First-principles data

crystal, symmetry, case, theory, remark, result
ordered Mg₀.₅Hg₀.₅Se, "Pmn2₁, No. 31", -, HSE06 + SOC, -, "undoped conductivity over relaxation time (a, 900 K) 0.0022 ×10¹⁸ per Ω m s; undoped conductivity over relaxation time (b, 900 K) 0.0013 ×10¹⁸ per Ω m s; undoped conductivity over relaxation time (c, 900 K) 0.0014 ×10¹⁸ per Ω m s"
ZnSO4, Pnma, holes, r²SCAN + SOC, -, Seebeck coefficient at 900 K (doping 1e+18 per cm³) 807 μV/K; Seebeck coefficient at 900 K (doping 1e+19 per cm³) 608 μV/K; Seebeck coefficient at 900 K (doping 1e+20 per cm³) 410 μV/K; Seebeck coefficient at 900 K (doping 1e+21 per cm³) 212 μV/K
K₂NiAs₂, "Cmcm, No. 63", -, r²SCAN+rVV10, -, mean on site force constant (K) 31 N/m; mean on site force constant (Ni) 125 N/m; mean on site force constant (As) 123 N/m
Mg2AlTaN4, Pmn21, -, DFT-r2SCAN, signs depend on the cell's orientation, piezoelectric stress coefficient (e15) 0.21 C/m²; piezoelectric stress coefficient (e24) 0.20 C/m²; piezoelectric stress coefficient (e31) 0.52 C/m²; piezoelectric stress coefficient (e32) 0.51 C/m²; piezoelectric stress coefficient (e33) -1.66 C/m²
CuZnCoF6, C2/c, -, r²SCAN+U, -, mean on site force constant (Cu) 197 N/m; mean on site force constant (Zn) 184 N/m; mean on site force constant (Co) 219 N/m; mean on site force constant (F) 112 N/m
Tl2WCl6, I4/mmm, -, r²SCAN+U+rVV10, -, formation energy -1.17 eV/atom
Cr₂TiO₅, "Cmcm, No. 63", -, r²SCAN+U, -, energy above hull 43 meV/atom; density 4.35 g/cm³
Ca₃AsP, "P2₁/c, No. 14", holes in the valence band, HSE06 + SOC, -, Seebeck coefficient at 600 K (doping 1e+18 per cm³) 633 μV/K; Seebeck coefficient at 600 K (doping 1e+19 per cm³) 436 μV/K; Seebeck coefficient at 600 K (doping 1e+20 per cm³) 246 μV/K; Seebeck coefficient at 600 K (doping 1e+21 per cm³) 114 μV/K